crystal, case, theory, remark, segregation energy E_seg relative to the slab centre (negative = favourable) [eV per Al]
6-cation-layer rutile (P42/mnm) TiO₂(110) slab in vacuum, "2×1 cell, bare, 1 Al_Ti + 1 H_i per 38 Å² cell, dopants in the outermost cation layer", LDA on r²SCAN+rVV10 geometries, the same calculation in r2SCAN+rVV10 missed its lab check, -0.048
a free-standing (101) film of 6 cation layers cut from tetragonal (P42/nmc) HfO2, "indexed on a 3.6 × 3.6 × 5.2 Å cell, with 2 H2O taken up on each face, doped with 1 Al for Hf and 1 interstitial H per 45 Å² cell, dopants in the outermost cation layer at the face with the lower vacuum level before doping", PBEsol on r²SCAN+rVV10 geometries, the same calculation in r2SCAN+rVV10 missed its lab check; the doped film is only metastable; the doped film is only metastable with the dopants in the middle, -1.196